Simulation summary

orthorhombic ZrTaMn [Imma, No. 74] by r2SCAN -> shear modulus of elasticity 66.5 GPa, elastic modulus (E) 169 GPa, Poisson's ratio ν 0.27, density ρ 9.98 g/cm3, bulk modulus of elasticity 120 GPa, universal anisotropy index A^U 0.13
triclinic Tl₂Mo₂O₇ [P-1, No. 2] by r2SCAN -> O 2p orbital occupancy per atom 4.7, normalized first moment of the occupied O 2p projected density of states about the VBM -2.61 eV
hexagonal Y₃PdPtAgIn₃ [P-6, No. 174] by r2SCAN -> Ag 4d orbital occupancy per atom 9.7, barycentre of the filled part of the Ag 4d band referenced to the Fermi energy -5.53 eV, In 5s orbital occupancy per atom 1.2, barycentre of the filled part of the In 5s band referenced to the Fermi energy -5.86 eV, In 5p orbital occupancy per atom 2.4, barycentre of the filled part of the In 5p band referenced to the Fermi energy -2.41 eV
orthorhombic Ag₃GaAl₂ [Pmmn, No. 59] by r2SCAN -> mean Ag Bader volume 19.1 Å3, mean Ga Bader volume 16.9 Å3, mean Al Bader volume 12.4 Å3
Mg2Au2Ga3 [C2/m] by r2SCAN -> ρ × λ (worst axis) 15.8 ×10⁻¹⁶ Ω m²
cubic WCrFeAl [F-43m, No. 216] by r2SCAN -> intraband plasma frequency 2.44 eV, rms band velocity at the Fermi level 2.55 ×10⁵ m/s, resistivity–mean free path product (ρλ) 22.3 ×10⁻¹⁶ Ω m², current spin polarization -36 %
BaMg2F8 [C2/m] by r2SCAN -> cell volume per atom 12.2 Å^3/atom
CoTi4Te8 [C2/m] by r2SCAN+rVV10 -> saturation magnetisation μ_0M_s 0.063 T, spin polarization P at the Fermi energy -5 %